Calculated properties

LC-ωPBE-D3(BJ)/SMD//B3LYP-D4 with no outer waters run on aqueous conversion of [Cu(C4H5NO4)(H2O)]⁻ (T-shaped, singlet, ligand bound by 1 amine N and 1 carboxyl O) to [Cu(C4H5NO4)(H2O)2]⁻ (seesaw, singlet, ligand bound by 1 amine N and 1 carboxyl O), balanced by liquid water; ligand, in any protonation state: L-aspartate (remark: not checked against measurements) finished: ΔG⦵ at 25 °C = 8.0 kJ mol⁻¹
r²SCAN-D4/SMD//B3LYP-D4 with no outer waters run on aqueous conversion of [B(HPO4)(OH)2]⁻ (trigonal planar, singlet, ligand bound by 1 phosphoryl O, protonated at phosphoryl O) to [B(H2PO4)(OH)3]⁻ (tetrahedral, singlet, ligand bound by 1 phosphoryl O, protonated at phosphoryl O ×2), balanced by liquid water; ligand, in any protonation state: phosphate (remark: not checked against measurements) finished: ΔG⦵ at 25 °C = 17.9 kJ mol⁻¹
PBE0-D3(BJ)/SMD//B3LYP-D4 with no outer waters run on the aqueous conversion of [TiOF(OH)3]²⁻ (distorted square pyramidal, singlet) to [TiF(OH)5]²⁻ (octahedral, singlet), balanced by liquid water (remark: not checked against measurements) finished: ΔG⦵ at 25 °C = 26.1 kJ mol⁻¹
r²SCAN-D4/SMD//B3LYP-D4 with no outer waters run on aqueous conversion of [WO2Cl(OH)2(H2O)]⁻ (distorted octahedral, singlet) to [WO3Cl]⁻ (tetrahedral, singlet), any H2O consumed or released counted as liquid water (remark: not checked against measurements) finished: ΔG⦵ at 25 °C = 11.0 kJ mol⁻¹
PBE0-D3(BJ)/SMD//B3LYP-D4 with no outer waters run on aqueous conversion of [Ti(SO3)(OH)2(H2O)2] (distorted octahedral, singlet, ligand bound by 2 O) to [Ti(SO3)(OH)2(H2O)] (trigonal bipyramidal, singlet, ligand bound by 2 O), balanced by liquid water; ligand, in any protonation state: sulfite (remark: not checked against measurements) finished: ΔG⦵ at 25 °C = 4.7 kJ mol⁻¹
LC-ωPBE-D3(BJ)/SMD//B3LYP-D4 with no outer waters run on the aqueous conversion of [Pb(HO2)(H2O)4]⁺ (roughly square pyramidal, singlet, ligand bound by 1 O, protonated at O) to [Pb(HO2)(H2O)2]⁺ (trigonal pyramidal, singlet, ligand bound by 1 O, protonated at O), balanced by liquid water; ligand, in any protonation state: peroxide (remark: not checked against measurements) finished: ΔG⦵ at 25 °C = -17.9 kJ mol⁻¹
r²SCAN-D4/SMD//B3LYP-D4 with no outer waters run on the aqueous conversion of [Fe(C2H3N3)(H2O)5]³⁺ (octahedral, sextet, ligand bound by 1 ring N, protonated at ring N) to [Fe(C2H4N3)(OH)(H2O)4]³⁺ (octahedral, sextet, ligand bound by 1 ring N, protonated at ring N ×2), balanced by liquid water; ligand, in any protonation state: 1,2,4-triazole (remark: not checked against measurements) finished: ΔG⦵ at 25 °C = 5.2 kJ mol⁻¹
r²SCAN-D4/SMD//B3LYP-D4 with no outer waters run on aqueous conversion of [Si(C2HO4)(OH)3(H2O)] (trigonal bipyramidal, singlet, ligand bound by 1 carboxyl O, protonated at carboxyl O) to [Si(C2O4)(OH)2(H2O)2] (octahedral, singlet, ligand bound by 2 carboxyl O), balanced by liquid water; ligand, in any protonation state: oxalate (remark: not checked against measurements) finished: ΔG⦵ at 25 °C = 16.6 kJ mol⁻¹
LC-ωPBE-D3(BJ)/SMD//B3LYP-D4 with no outer waters run on aqueous conversion of [TiF2(OH)3(H2O)]⁻ (distorted octahedral, singlet) to [TiOF2(OH)]⁻ (tetrahedral, singlet), any H2O consumed or released counted as liquid water (remark: not checked against measurements) finished: ΔG⦵ at 25 °C = -28.9 kJ mol⁻¹
PBE0-D3(BJ)/SMD//B3LYP-D4 with no outer waters run on the aqueous conversion of [Zn(C3H4N2)2(H2O)4]²⁺ (octahedral, singlet, ligand bound by 2 ring N, protonated at ring N ×2) to [Zn(C3H4N2)2(H2O)3]²⁺ (trigonal bipyramidal, singlet, ligand bound by 2 ring N, protonated at ring N ×2), balanced by liquid water; ligand, in any protonation state: pyrazole (remark: not checked against measurements) finished: ΔG⦵ at 25 °C = -0.1 kJ mol⁻¹
PBE0-D3(BJ)/SMD//B3LYP-D4 with no outer waters run on the aqueous conversion of [NbOF2(OH)2(H2O)]⁻ (distorted octahedral, singlet) to [NbOF2(OH)2]⁻ (square pyramidal, singlet), balanced by liquid water (remark: not checked against measurements) finished: ΔG⦵ at 25 °C = -4.2 kJ mol⁻¹
LC-ωPBE-D3(BJ)/SMD//B3LYP-D4 with no outer waters run on aqueous conversion of [MoO3(C2O4)]²⁻ (distorted trigonal bipyramidal, singlet, ligand bound by 2 carboxyl O) to [MoO2(C2O4)(OH)2]²⁻ (octahedral, singlet, ligand bound by 2 carboxyl O), balanced by liquid water; ligand, in any protonation state: oxalate (remark: not checked against measurements) finished: ΔG⦵ at 25 °C = 15.5 kJ mol⁻¹